{"compound": "amorphous In-Zn-O with In:Zn = 1:3", "system": "O atom (bonded to 2 In and 2 Zn; to 2 In and 1 Zn without the defect; 2.97 Å from the defect) at interstitial H (charge -1; as a hydroxyl; nearest metals Zn at 2.4 Å, Zn at 2.4 Å, In at 2.5 Å, In at 2.6 Å and Zn at 3.4 Å)", "method": "r2SCAN", "remark": "not checked against measurements; a learned potential made the glass; it may ionize in a larger cell; metals trap two of the electrons, and in HSE06 such forms are almost never as stable as charge +1; without the cell's charged background, about 0.2 eV higher per unit of positive charge; with the core hole its sign may differ", "O 1s XPS binding energy shift (initial-state approximation) referenced to the mean of all O sites in the defect-free film [eV]": -0.24, "initial-state O 1s core-level binding energy shift relative to the same atom in the defect-free structure [eV]": 0.00}
{"compound": "monoclinic HfO2", "space_group": "P21/c", "system": "interstitial F next to interstitial H, in its lowest form at each charge", "method": "r2SCAN", "remark": "the supercell may bias an open shell's anisotropy; not checked against measurements", "dE_f/dε_∥ ((001) biaxial strain, tension positive, charge state +1, E_F = E_VBM) [meV/%]": -44, "linear coefficient of E_f(ε) for uniaxial stress in the [100] direction, ε > 0 in tension, charge state +1, ε_F at the VBM [meV/%]": 38}
{"compound": "amorphous SiOCN with 11% H (modelled as Si40O40N18C10H14)", "system": "reaction Si-N + H2O → Si-OH + H-N of one molecule with one Si-N bond, at one 1.75 Å bond picked for a low product, with the attacked Si bonded to 2 O and 2 N, and the leaving N to 3 Si at angles of 125° and 126° to the bond", "method": "transition-state theory on r2SCAN+rVV10", "remark": "not checked against measurements; the glass is a bond-switching model; no tunnelling or back reaction", "log10 of the pre-exponential factor in s⁻¹ at 25 °C, including the zero-point contribution": 13.2, "decadic logarithm of the rate coefficient in s⁻¹ for a molecule in the site neighbouring the bond at 400 °C": -0.7, "log10(r/s⁻¹) for the per-bond rate r at 400 °C and an equilibrium gas pressure of 1 bar": -2.6, "log10 of the pre-exponential factor in s⁻¹ at 400 °C, including the zero-point contribution": 12.1, "decadic logarithm of the rate coefficient in s⁻¹ for a molecule in the site neighbouring the bond at 900 °C": 4.4, "log10(r/s⁻¹) for the per-bond rate r at 900 °C and an equilibrium gas pressure of 1 bar": 0.8}
{"compound": "amorphous In-Ga-Zn-O (In:Ga:Zn = 10:1:1)", "system": "In atom (bonded to 6 O; 3.76 Å from the defect) at an O vacancy (charge +2; the missing O was bonded to 3 In and 1 Zn; nearest metals In at 2.5 Å, In at 2.5 Å, In at 2.6 Å, Zn at 2.7 Å and In at 3.3 Å)", "method": "LAK on r2SCAN geometries", "remark": "such values missed their lab check, which had only other elements; a learned potential made the glass", "indium-115 quadrupolar coupling C_Q [MHz]": -231}
{"compound": "gas-phase reaction GeH3(NiPr2) → GeH2 + HNiPr2", "method": "transition-state theory on ωB97M(2)//PBE0-D3(BJ)", "remark": "not checked against measurements", "lg(k∞/s⁻¹) at T = 200 °C": -10.8, "lg(k∞/s⁻¹) at T = 300 °C": -6.6, "lg(k∞/s⁻¹) at T = 400 °C": -3.7}
{"compound": "clean Pt(111) surface versus an a-SiO2 surface with 4.1 OH groups per nm²", "system": "initial uptake of (1-ethyl-1,4-cyclohexadiene)(ethylbenzene)ruthenium with no inhibitor, precursor at 10 Pa", "method": "transition-state theory on optB88-vdW//r2SCAN+rVV10 (no better than guessing on published processes)", "remark": "r2SCAN+rVV10 missed its lab check on sticking probabilities; first steps on ideal surfaces, not a film's selectivity; one patch of a glass that a learned potential made; the limits are for a further step that takes 1 s or no time; the reference surface relaxed to a lower form; the slab has a lower form; this approach missed its lab check on selectivity; uptake on Pt(111) may be too high; uptake on SiO2 is rough", "lower limit of log10 r_uptake(Pt(111)) − log10 r_uptake(SiO2) at 250 °C": 0.0, "lower limit of log10 r_uptake(Pt(111)) − log10 r_uptake(SiO2) at 350 °C": 0.0, "log10(uptake rate on Pt(111) / uptake rate on SiO2) at 250 °C, upper limit": 4.6, "log10(uptake rate on Pt(111) / uptake rate on SiO2) at 350 °C, upper limit": 5.8}
{"compound": "lone Mo adatom on a suspended 1T-PtSe2 sheet, one layer thick, with a single Pt vacancy", "method": "r2SCAN+rVV10", "remark": "this method missed its lab check; a much deeper state that heals the lattice may be missing; a lower state that displaces an atom of the sheet isn't counted", "E_b at the lowest-energy site, relative to the free atom (positive = bound) [eV]": 6.05, "energy relative to bulk Mo at its deepest site [eV]": -0.06, "energy relative to an adatom on the pristine sheet at its deepest site [eV]": -4.44}
{"compound": "non-crystalline Al2O3 carrying 7.2 fluorine atoms per nm² of surface", "system": "surface Al atom (bonded to F and 2 O, and to F of the adsorbate; 1.0 Å below the adsorbate-free surface's top heavy atom) beside intact adsorbed WF6, coverage 0.90 per nm²", "method": "HSE06 ΔSCF on r2SCAN+rVV10 geometries", "remark": "its lab check passed, but had no case like this; one small patch, and a learned potential made the glass; the surface is metastable, as it has a lower form; a bond of the surface opens", "binding energy offset of the aluminum 2p3/2 photoemission peak from the substrate's own peak [eV]": 0.12}
{"compound": "the gas-phase dissociative ionization e⁻ + Co(SiCl3)(CO)2 → Co(CO)2 + SiCl3⁺ + 2 e⁻", "method": "ωB97M-V//ωB97X-D3(BJ)", "remark": "not checked against measurements; the double hybrid and the other functionals disagree; a ground state's spin is unsure", "thermochemical threshold at 0 K [eV]": 10.06}
{"compound": "beta-silicon nitride", "system": "Ir-on-Si substitution (IrSi), net spin 2 μB at charge -1 and 1 μB at charge -2", "method": "HSE06", "remark": "the spin is unsure", "transition level ε(-1/-2) measured from the VBM [eV]": 3.96, "transition level ε(-1/-2) measured down from the CBM [eV]": 1.81}
{"compound": "isolated neutral He–Be diatomic system", "system": "lowest electronic state found, classical scattering by the repulsive part of the potential, Be striking He at rest, by laboratory energy", "method": "scalar-relativistic r2SCAN", "remark": "not checked against measurements", "S_n at 325 eV [eV Å²]": 75.4, "S_n at 975 eV [eV Å²]": 77.6, "S_n at 3252 eV [eV Å²]": 58.4}
{"compound": "m-zirconia", "system": "Zr self-interstitial (Zr_i), charge +1, spin 1/2, about C1 symmetry, nucleus: Zr with 7 O at 2.05 to 2.28 Å, 5.32 Å from the atom with the most spin", "method": "DD-PBE0 on HSE06 geometries", "remark": "not checked against measurements", "⁹¹Zr nuclear quadrupole coupling constant (NQCC) [MHz]": -27.5}
{"compound": "amorphous SiO2 surface with an OH density of 4.1 nm⁻²", "system": "reaction O-H* + SiH4 → O-SiH3* + H2, 1.45 nm² cell", "method": "rev-vdW-DF2//r2SCAN+rVV10", "remark": "r2SCAN+rVV10 missed its lab check on barriers; one patch of a glass that a learned potential made; the slab has a lower form", "activation energy E_a referenced to the adsorbed state [eV]": 1.48, "TS energy relative to separated reactants [eV]": 1.17}
{"compound": "Al3 N4 Y1", "space_group": "Cm", "system": "Si-on-Y substitution (SiY), an ordered alloy", "method": "DD-RSH-CAM", "remark": "this method missed its lab check", "max. stable charge state q [e]": 1, "lower limit of the stable charge states [e]": 0.00}
{"compound": "amorphous Ga-Zn-O with Ga:Zn = 2:1", "system": "metal with a share of the trapped electrons at an O vacancy (charge 0)", "method": "LAK on r2SCAN geometries", "remark": "such values missed their lab check; a learned potential made the glass; some sites include a lasting rearrangement of the glass", "magnitude of the ⁷¹Ga quadrupole coupling constant C_Q, averaged over 11 sites where the metal is Ga [MHz]": 20.8, "smallest magnitude of the ⁷¹Ga quadrupole coupling constant C_Q over 11 sites where the metal is Ga [MHz]": 11.5, "⁷¹Ga QCC magnitude (C_Q), max. of 11 sites where the metal is Ga [MHz]": 30.9, "SD (1σ) of absolute ⁷¹Ga C_Q values (11 Ga sites) [MHz]": 5.6, "size of the quadrupole coupling C_Q of ⁷¹Ga (mean over the 8 sites where it's bonded to 3 O) [MHz]": 22.7, "size of the quadrupole coupling C_Q of ⁷¹Ga (mean over the 3 sites where it's bonded to 4 O) [MHz]": 15.6}
{"compound": "gaseous Nb(NtBu)", "system": "name: (tert-butylimido)niobium", "method": "r2SCAN-D4//ωB97X-D3(BJ)", "remark": "the doublet is spin-contaminated, so the true gap may differ much", "doublet-state electronic energy with respect to the quartet state [eV]": 0.30}
{"compound": "SnO2 (tetragonal, P42/mnm) with 4.17% As occupancy of the Sn site (1.1×10²¹ cm⁻³)", "system": "periodic array of neutral dopants, at the undoped r2SCAN lattice", "method": "r2SCAN", "remark": "not checked against measurements", "mean normal strain (ε_xx + ε_yy + ε_zz)/3 on freeing the cell [%]": -0.111, "eigenstrain along the c axis [%]": -0.131, "in-plane lattice strain (⊥ c) on relaxing the cell [%]": -0.101, "(Δa/a)/N_dopant [Å³]": -0.97, "calculated bandgap shift caused solely by the dopants' lattice strain [eV]": 0.040}
{"compound": "removal of one neutral hydrogen atom from CHF3⁺ in vacuum to leave CF3⁺", "method": "ωB97M-V//ωB97X-D3(BJ)", "remark": "not checked against measurements", "0 K dissociation energy [eV]": -0.02}
{"compound": "second intermediate in the aqueous cleavage of the Si-O bond of Si(OH)3-OSiH3 (a cluster model of SiO2) by water (helped by NH4⁺)", "system": "3 further explicit waters, etchant at 1 mol/L, associative path; at this point: adduct", "method": "B3LYP-D4/C-PCM", "d(Si–O) for the bond to the leaving group [angstrom]": 2.018}
{"compound": "Hf0.5Zr0.5O2 in the tetragonal P42/nmc phase with 9.38% aluminum and 9.38% phosphorus substitution on the cation sublattice", "system": "stress-free, one quasi-random Hf13Zr13Al3P3O64 cell", "method": "r2SCAN+rVV10", "remark": "the tetragonal cell is distorted, and is tetragonal only on average", "effective coordination of P atoms": 4.0, "mean bond length around P [angstrom]": 1.555, "effective coordination of O atoms": 2.8, "mean bond length around O [angstrom]": 1.990}
{"compound": "reaction Mo((CH3)3CN)2(N(CH3)2)2* + O* → Mo(CH3C(CH2)(CH3)N)((CH3)3CN)(N(CH3)2)2* + OH* on Mo(321)", "method": "optB88-vdW//rev-vdW-DF2", "remark": "this method puts whole depositions too far uphill", "reaction energy at infinite separation of the adsorbed species [eV]": -0.29}
{"compound": "N on O's site in amorphous In-Zn oxide (In:Zn = 2:1)", "system": "at an O site originally bonded to In at 2.04 Å, In at 2.05 Å, In at 2.11 Å, Fermi level at the conduction band minimum, against ½N2 and ½O2", "method": "HSE06 (relaxed in HSE06)", "remark": "a learned potential made the glass; not checked against measurements, and a related check on crystals missed; one site in one model; includes a lasting rearrangement of the glass", "defect formation energy, q = +1 [eV]": 5.46}
{"compound": "conversion of [Ti(OH)4(H2O)2] to [Ti(H3SiO4)(OH)3(H2O)2] in water with uptake of H4SiO4 and release of H2O", "system": "ligand, in any protonation state: silicate", "method": "ωB97M-V/SMD//B3LYP-D4 with 12 explicit outer waters plus a DLPNO-CCSD(T) correction found without them", "remark": "not checked against measurements, and ωB97M-V/SMD's mean absolute error on binding constants is 1.8 log units", "log K_eq at 25 °C": 3.3}
{"compound": "reaction AlCpCl* → AlCl* + (Cp)* on Al/Ir-terminated IrAl(110)", "method": "r2SCAN+rVV10//rev-vdW-DF2", "remark": "this method puts whole depositions too far uphill", "reaction energy at infinite separation of the adsorbed species [eV]": 0.35}
{"compound": "isolated neutral V–Os diatomic system", "system": "lowest electronic state found, the interaction energy over the bare nuclei's repulsion", "method": "scalar-relativistic r2SCAN", "remark": "not checked against measurements; r2SCAN's free V atom has a configuration that isn't the lowest in CCSD(T); lacks spin-orbit coupling, which matters here", "screening function at r = 1 Å": 0.00500, "screening function at r = 1.1 Å": 0.00316, "screening function at r = 1.2 Å": 0.00192, "screening function at r = 1.3 Å": 0.00107, "screening function at r = 1.4 Å": 0.000514, "screening function at r = 1.5 Å": 0.000153}
{"compound": "Ni(CO)2(N2)⁻ + CO dissociation channel of gas-phase Ni(CO)3(N2)⁻ (a loose complex of fragments)", "method": "ωB97M-V//ωB97X-D3(BJ)", "remark": "not checked against measurements; the double hybrid and the other functionals disagree", "0 K dissociation energy [eV]": 1.15}
{"compound": "gas-phase reaction W(C6H6)2 → W(cyclo[CCHCHCHCHCH])(C6H6) + H", "method": "a collision-limit estimate on ωB97M-V//PBE0-D3(BJ) with Lindemann falloff", "remark": "not checked against measurements", "lg(k_upper / s⁻¹) at 300 °C, 100 Pa of N2": -18.5}
{"compound": "Ca5 Ir1", "space_group": "Pnma", "system": "r2SCAN structure, axes c < a < b", "method": "HSE06 + Boltzmann transport with a constant mean free path", "remark": "the same calculation in r2SCAN missed its lab check", "295 K ordinary Hall coeff. (low field, B along a, − for electrons, + for holes) [×10⁻¹⁰ m³/C]": -9.45, "ordinary R_H at 295 K (H ∥ b, low-field limit, negative if electron-like) [×10⁻¹⁰ m³/C]": -4.71, "normal Hall coefficient at 295 K in a weak magnetic field parallel to c (negative for n-type conduction) [×10⁻¹⁰ m³/C]": -5.68, "orientation-averaged normal Hall coefficient at 295 K (low field, negative for n-type conduction) [×10⁻¹⁰ m³/C]": -6.61}
{"compound": "initially clean GaAs(110) after adsorption of 5.9 Cl atoms per nm²", "system": "removal of one surface atom as GaCl(g), 1.35 nm² cell", "method": "RPBE//r2SCAN+rVV10", "remark": "not checked against measurements; a rebuilt layer, which a real surface needn't reach; an upper bound", "lowest removal energy found among the sites, with any ligands supplied by the surface [eV]": 1.19}
{"compound": "free-standing (0001) film of 6 cation layers cut from layered hexagonal (P63/mmc) AlN", "system": "indexed on a 3.3 × 3.3 × 4.1 Å cell, bare", "method": "r2SCAN+rVV10", "remark": "not checked against measurements", "mean surface M–(μ_4-N) bond distance [angstrom]": 1.95, "mean Bader charge q_B of μ_4-N at the surface [e]": -2.40}
{"compound": "tetragonal (P42/nmc) HfO2 with Al on 18.8% of the cation sites and compensating vacancies on 4.69% of the O sites", "system": "stress-free, one quasi-random Hf26Al6O61 cell", "method": "PBEsol", "remark": "not checked against measurements; the tetragonal cell is distorted, and is tetragonal only on average", "shortest axis of the pseudocubic unit cell [angstrom]": 4.979, "second-longest pseudocubic lattice parameter [angstrom]": 5.043, "max(a_pc, b_pc, c_pc) [angstrom]": 5.136}
{"compound": "wurtzite Al0.75Sc0.25N doped with O (6.25% of anion sites), charge-compensated by cation vacancies (2.08% of cation sites)", "system": "(0001) film at -2% biaxial strain, one quasi-random Al35Sc12N45O3 cell", "method": "LDA", "remark": "not checked against measurements", "piezoelectrically stiffened longitudinal sound velocity along the c axis [km/s]": 9.53}